Simulation summary

| compound | symmetry | system | method | remark | result |
|---|---|---|---|---|---|
| amorphous mixed oxide of indium, gallium and zinc in the atomic proportions 10:1:1 | - | O atom (bonded to 3 In; to 4 In without the defect; 1.83 Å from the defect) at an O vacancy holding one H (charge -1; as H on metal; the missing O was bonded to 4 In; nearest metals In at 2.2 Å, In at 2.2 Å, In at 2.2 Å, In at 2.3 Å and In at 3.6 Å) | DFT-r2SCAN | not checked against measurements; a learned potential made the glass; it may ionize in a larger cell; metals trap two of the electrons, and in HSE06 such forms are almost never as stable as charge +1; without the cell's charged background, about 0.2 eV higher per unit of positive charge; with the core hole its sign may differ | initial-state contribution to the O 1s binding energy shift from the average over O atoms in the defect-free film -0.26 eV; O 1s BE shift (initial state only, same atom, defective minus pristine) -0.53 eV |
| a-HfO2 with an OH site density of 6.7 sites/nm² | - | reaction O-H* + Ru(EtCp)2 → O-Ru(EtCp)* + EtCpH (Ru(EtCp)2 = bis(ethylcyclopentadienyl)ruthenium) at a full inhibitor layer of acetylacetone (enol) (bound by Hacac + OH* → C5H7O2* + H2O; 3.3 per nm²), surface cell area 1.19 nm² | r²SCAN+rVV10 | a surface atom is drawn up, over an unknown barrier; an unconfirmed saddle; one patch of a glass that a learned potential made | r‡(H–C) for the reacting atoms 1.31 angstrom; r‡(Ru–O) for the reacting atoms 2.06 angstrom; r‡(O–H) for the reacting atoms 1.33 angstrom; reacting Ru-C distance at the transition state, shortest of 5 2.20 angstrom; transition-state Ru···C separation, maximum of 5 reacting pairs 3.26 angstrom |
| clean Cu(111) vs. amorphous SiO2 with 4.1 OH/nm² | - | initial uptake of (cyclopentadienyl)tris(dimethylamido)hafnium after the inhibitor methanethiol (100 Pa; a full layer wherever it stays), gas-phase precursor at a pressure of 10 Pa | transition-state theory on r²SCAN+rVV10 (no better than guessing on published processes) | this method missed its lab check on sticking probabilities; first steps on ideal surfaces, not a film's selectivity; one patch of a glass that a learned potential made; the slab has a lower form; this approach missed its lab check on selectivity | log10 of the uptake rate ratio of Cu(111) to SiO2 at 150 °C -22.9 |
| C dangling bond (backed by three Si, a C adatom on the hollow site) near the interface of SiO2 on the polar faces of 4H-SiC (model 4) | - | 0.4 Å into the amorphous SiO2 from interface 1, the Si face (0001) of 4H-SiC against SiO2 | DFT-HSE06 | one site in one model | total spin magnetic moment (q = +1) 0.00 Bohr magnetons; nearest-neighbor distance of the C atom, to Si, charge state +1 2 angstrom; Q(C) from IAO analysis, charge state +1 -0.44 e |
| wurtzite AlN | P63mc | Cl on N's site, charge +1, spin 1/2, about Cs symmetry, nucleus: Al with 4 N at 1.87 to 1.90 Å, 3.32 Å from the atom with the most spin | PBEsol on HSE06 geometries | - | ²⁷Al quadrupolar coupling constant -1.47 MHz; ∫(ρ↑ − ρ↓) dV over the atom's Voronoi cell 0.013 electrons |
| gas-phase reaction Hf(CH3)2Cp2 + cyclo[OSiH2OSiH2] → Hf(OSiH2OSiH2(cyclo[CHCHCHCHCH]))(CH3)2Cp | - | second reactant: a molecular model of a siloxane ring of two Si; surface modeled: silica | transition-state theory with Eckart tunneling on PW6B95-D3(BJ)//ωB97X-D3(BJ) | not checked against measurements | base-10 logarithm of the limiting high-pressure rate constant k_∞ in cm³ molecule⁻¹ s⁻¹ at 100 °C -25.3; base-10 logarithm of the limiting high-pressure rate constant k_∞ in cm³ molecule⁻¹ s⁻¹ at 200 °C -23.2; base-10 logarithm of the limiting high-pressure rate constant k_∞ in cm³ molecule⁻¹ s⁻¹ at 300 °C -21.8; base-10 logarithm of the limiting high-pressure rate constant k_∞ in cm³ molecule⁻¹ s⁻¹ at 400 °C -20.7 |
| 2×1-reconstructed Si(001) with all other surface sites terminated by H | - | reaction GeH3C4H9(g) → GeH2C4H9* + H* (dissociative adsorption) at the two atoms of one dimer (bare Si and bare Si), cell area 2.36 nm² | RPBE//r²SCAN+rVV10 | r2SCAN+rVV10 missed its lab check on barriers | transition-state energy above the adsorbed reactants 0.27 eV; energy of the activated complex with the isolated reactants taken as zero 0.32 eV; reverse activation energy 2.08 eV; effective barrier (largest climb from any state to a later one along the reaction path) 0.32 eV |
| gas-phase reaction Si(CH3)3(N(CH3)2) + SiH3OH → Si(CH3)3(OSiH3) + HN(CH3)2 | - | second reactant: a molecular model of a lone silanol, in its smallest model; surface modeled: silica | PW6B95-D3(BJ)//ωB97X-D3(BJ) | not checked against measurements | activation enthalpy at 298 K relative to the separated reactants on the singlet surface 42.9 kJ/mol |